Calculated properties

According to r2SCAN, AgAlCd₂O₄ (#31) has a crystallographic density D_x of 6.10 g cm⁻³, a formation energy ΔE_cp relative to the most competing phases of 88 meV atom⁻¹ and a cohesive energy of 4.13 eV per atom.